Calculated properties

## OH-terminated α-cristobalite SiO$_2$(101) with 4.9 single Si-OH groups per nm², band of the Hf-O stretch of OH bonded to Hf (mixed with the motion of the slab's own bonds; the higher in wavenumber of 2 such; one mode per cell) at the reacting site before the step O-Hf(C5H5)(OH)2* + H2O → O-Hf(OH)3* + CpH (earlier: HfCp(NMe2)3 binds at O-H and loses NMe2 as HNMe2, then H2O replaces the grafted group's NMe2 with OH, releasing HNMe2 (twice)), 1.6 nm² supercell
rev-vdW-DF2 results
remark: such values missed their lab check in r2SCAN+rVV10; less sure, as it couples to atoms that were held
harmonic wavenumber: 659 cm-1

## hydroxylated α-Al2O3(0001), with 15.3 bridging OH per nm², band of the rock of CH3 bonded to Si (the 3rd highest in wavenumber of 3 such; one mode per cell) at the reacting site after the step O-H* + O-SiMe2(NMe2)* → (O)2SiMe2* + HNMe2 (earlier: SiMe2(NMe2)2 binds at O-H and loses NMe2 as HNMe2), 1.4 nm² cell
r2SCAN+rVV10 results
remark: such values missed their lab check in r2SCAN+rVV10; the product may have lower forms
harmonic wavenumber: 699 cm-1

## HfO2 [Pca21], Ta on Hf's site next to interstitial H, charge -2, C1 symmetry, local vibrational mode: the highest of 3
PBEsol at r2SCAN's lattice results
harmonic wavenumber: 1847 cm-1

## diamond-cubic Ge [Fd-3m], S on Ge's site next to interstitial F, at the measured lattice, charge +1, C3v symmetry, local vibrational mode: the only one, mainly a stretch of Ge-F
DFT-r2SCAN results
remark: the cell may be too small
harmonic wavenumber: 465 cm-1
harmonic wavenumber (64-site cell, one k-point): 454 cm-1

## wurtzite AlN [P63mc], Sc on Al's site next to interstitial N, charge -1, Cs symmetry, local vibrational mode: the highest of 2
PBEsol at r2SCAN's lattice results
harmonic wavenumber: 1116 cm-1

## bare (010) surface of β-Ga$_2$O$_3$, gain peak (mostly the antisymmetric C-H stretch of CH3 bonded to N) in the infrared difference spectrum (after less before, reacting groups only, field normal to the surface, 20 cm-1 line width) of the step SiMe3(NMe2) → SiMe3* + NMe2*, 1.4 nm² supercell
r2SCAN+rVV10 results
remark: such values missed their lab check in r2SCAN+rVV10; the product may have lower forms
harmonic wavenumber: 3137 cm-1

## GaN, pair made of a calcium dopant on a gallium site and a beryllium interstitial, charge +1, C1 but nearly Cs symmetry, local vibrational mode: the 7th highest of 9 found about its light atoms, mostly of atoms other than the defect's Be, in a phonon gap
DFT-r2SCAN results
remark: its lab check passed, but had no case like this; further local modes may be missing
harmonic wavenumber: 500 cm-1

## GaAs, pair made of a carbon dopant on an arsenic site and a sulfur dopant on an arsenic site, charge 0, Cs symmetry, local vibrational mode: the 2nd highest of 3
HSE06 at r2SCAN's lattice results
harmonic wavenumber (64-site cell, one k-point): 585 cm-1

## bare monoclinic ZrO$_2$ ($\bar{1}$11) slab, band of the antisymmetric deformation of CH3 bonded to N (mixed with the umbrella of CH3 bonded to N; the lower in wavenumber of 2 such; one mode per cell) at the reacting site after the step SiMe3(NMe2) → SiMe3* + NMe2*, 1.3 nm² supercell
r2SCAN+rVV10 results
remark: such values missed their lab check in r2SCAN+rVV10; the product may have lower forms
harmonic wavenumber: 1472 cm-1
harmonic wavenumber with D in place of H: 1063 cm-1

## bare ruthenium (0001) substrate, band of the symmetric Ru-C stretch of CH3 bonded to three Ru (one mode per cell) at the reacting site after the step InMe3 → InMe2* + Me*, 1.0 nm² supercell
r2SCAN+rVV10 results
remark: such values missed their lab check in r2SCAN+rVV10; the product may have lower forms
harmonic wavenumber: 389 cm-1
harmonic wavenumber with D in place of H: 362 cm-1

## a-InGaZnO$_4$ terminated by OH at an areal density of 6.9 nm⁻², band of the bend of OH bonded to Ga and In (mixed with the antisymmetric deformation of SiH3 bonded to O; umbrella of SiH3 bonded to O; the higher in wavenumber of 2 such; one mode per cell) at the reacting site after the step O-H* + SiH3(NiPr2) → O-SiH3* + HNiPr2, 1.2 nm² supercell
rev-vdW-DF2 results
remark: such values missed their lab check in r2SCAN+rVV10; one small patch, and a learned potential made the glass; the product may have lower forms
harmonic wavenumber: 977 cm-1

## (110)-oriented silicon with hydrogen surface termination outside the reaction site, band of the antisymmetric deformation of SiH3 bonded to Si (mixed with the antisymmetric deformation of SiH3 bonded to Ge; 2 modes per cell) at the reacting site after the step Si2H6(g) → SiH3* + SiH3* (at two bonded surface atoms (bare Si and bare Ge)), 1.3 nm² supercell
r2SCAN+rVV10 results
remark: the product may have lower forms
harmonic wavenumber (intensity-weighted mean): 928 cm-1
harmonic wavenumber with D in place of H: 666 cm-1

## bare iridium (111) substrate, band of the symmetric N-C stretch of CH3 bonded to N (one mode per cell) at the reacting site before the step NMe2* + H* → HNMe2 (earlier: HNMe2 dissociates at a bond to H), 1.0 nm² supercell
DFT-PBEsol results
remark: such values missed their lab check in r2SCAN+rVV10
harmonic wavenumber: 918 cm-1

## hexagonal La$_2$O$_3$ [P$\bar{3}$m1], pair made of an aluminum dopant on a lanthanum site and an oxygen vacancy, charge -1, at a 4-fold site of O, C1 but nearly Cs symmetry, local vibrational mode: the 2nd highest of 2, mainly a stretch of O-Al
PBEsol at r2SCAN's lattice results
remark: its lab check passed, but had no case like this; may lie within the host's longitudinal optical band
harmonic wavenumber: 543 cm-1

## bare copper (111) substrate, band of the skeletal bend at CH bonded to two C and Cu (2 modes per cell) at the reacting site after the step RuCp2 → Ru(C5H5)* + C5H5*, 0.9 nm² supercell
r2SCAN+rVV10 results
remark: such values missed their lab check in r2SCAN+rVV10; the product may have lower forms
harmonic wavenumber (intensity-weighted mean): 593 cm-1

## bare platinum (111) substrate, band of the symmetric Pt-O stretch of O bonded to three Pt (mixed with the Pt-O stretch of O bonded to Pt and Ru; one mode per cell) at the reacting site after the step RuO4 → RuO3* + O*, 1.1 nm² supercell
rev-vdW-DF2 results
remark: such values missed their lab check in r2SCAN+rVV10; the product may have lower forms
harmonic wavenumber: 450 cm-1

## O-covered Mo(110) (2×1, 0.5 ML, threefold hollows), band of the antisymmetric Mo-N stretch of NH bonded to two Mo and N (mixed with the skeletal bend at NH bonded to two Mo and N; one mode per cell) at the reacting site after the step N2H4 → NHNH2* + H* (N2H4 dissociates at a bond to H), 1.1 nm² supercell
r2SCAN+rVV10 results
remark: such values missed their lab check in r2SCAN+rVV10; the product may have lower forms
harmonic wavenumber: 437 cm-1
harmonic wavenumber with D in place of H: 390 cm-1

## GaP, pair made of a phosphorus vacancy and a hydrogen interstitial, charge 0, C2v symmetry, local vibrational mode: the highest of 3
RPBE at r2SCAN's lattice results
remark: the cell may be too small; may depend on the cell's size and k-points; rough, as the stretch pulls hard on its neighbours
harmonic wavenumber: 898 cm-1

## cubic Y$_2$O$_3$, pair made of a silicon dopant on an yttrium site and an oxygen vacancy, charge +1, C1 symmetry, local vibrational mode: the 2nd highest of 3
HSE06 at r2SCAN's lattice results
remark: its lab check passed, but had no case like this
harmonic wavenumber: 684 cm-1

## InP, phosphorus self-interstitial, charge +3, Td symmetry, local vibrational mode: the 2nd highest of 2 found about its light atoms, mostly of atoms other than the defect's P, in a phonon gap
PBEsol at r2SCAN's lattice results
remark: its lab check passed, but had no case like this; further local modes may be missing; may depend on the cell's size and k-points
harmonic wavenumber: 240 cm-1

## amorphous Si$_3$N$_4$ with 4.3 NH$_2$/nm² and 4.3 NH/nm², band of the rock of CH3 bonded to Si (mixed with the antisymmetric Si-N stretch of N bonded to three Si; skeletal bend at Si bonded to three C and N; the 2nd highest in wavenumber of 4 such; one mode per cell) at the reacting site after the step N-H* + SiMe3(NMe2) → N-SiMe3* + HNMe2, 1.2 nm² supercell
rev-vdW-DF2 results
remark: such values missed their lab check in r2SCAN+rVV10; one small patch, and a learned potential made the glass; the product may have lower forms
harmonic wavenumber: 773 cm-1

## H-terminated 4H-SiC(0001) (one H per surface Si atom), band of the antisymmetric C-H stretch of CH3 bonded to N (the highest in wavenumber of 3 such; 3 modes per cell) at the reacting site after the step Si-H* + Hf(NMe2)4 → Si-Hf(NMe2)3* + HNMe2, 1.0 nm² supercell
rev-vdW-DF2 results
remark: the product may have lower forms
harmonic wavenumber (intensity-weighted mean): 3035 cm-1